Calculated properties

According to rev-vdW-DF2 on r2SCAN+rVV10 geometries, the reaction Al-O + NH3 → Al-NH2 + H-O of one molecule with one Al-O bond in amorphous LaAlO3 network (at one 1.78 Å bond picked for a low transition state, with the attacked Al bonded to 4 O, and the leaving O to 2 Al and 2 La at angles of 99°, 109° and 136° to the bond) (remark: barely checked against measurements; a learned potential made the glass; other bonds change too; probably about 0.2 eV too low, to judge by coupled cluster on molecules; the search is unsure in glasses with a metal) has a reaction barrier measured from the molecule's most stable state beside the bond of 0.31 eV.
At the DD-PBE0 on HSE06 geometries level, the Au–Sb complex (AuSi–SbSi) in c-Si (charge +1, spin 1/2, about Cs symmetry, nucleus: Au with 3 Si at 2.41 to 2.42 Å and 1 Sb at 2.61 Å, part of the defect, 2.42 Å from the atom with the most spin) (remark: transition-metal guests' couplings missed their lab check; the ground state is unsure) shows an A_iso(¹⁹⁷Au) of -24.3 MHz and a gold-197 anisotropic hf parameter b (A∥ = a + 2b) of 17.5 MHz.
According to r2SCAN+rVV10, the reaction In-O + H2S → In-SH + H-O of one molecule with one In-O bond in amorphous InGaZnO4 (at one 2.19 Å bond picked as typical, with the attacked In bonded to 6 O, and the leaving O to 4 In at angles of 108°, 112° and 139° to the bond) (remark: a learned potential made the glass; the attacked bond doesn't fully break) has a calculated zone-centre energy gap of the cell at the reaction's saddle point of 1.12 eV and a calculated Γ-point electronic gap of the cell in the reaction's final state of 1.02 eV.
At the HSE06 level, vanadium (V, which isn't a vacancy) on Hf's site in HfSiO4 in I41/amd (charge -1, spin 1, about Cs symmetry, nucleus: O with 1 Si at 1.62 Å, 1 Hf at 2.10 Å and 1 V at 2.28 Å, 2.28 Å from the atom with the most spin) shows an isotropic ¹⁷O hyperfine constant A_iso of 1.48 MHz, an anisotropic ¹⁷O hyperfine coupling constant b (A∥ = a + 2b) of 0.59 MHz, a net spin within the atom's Voronoi cell of -0.005 electrons, a PAW-sphere s spin population of the atom of -0.001 electrons and a PAW-sphere p spin population of the atom of -0.011 electrons.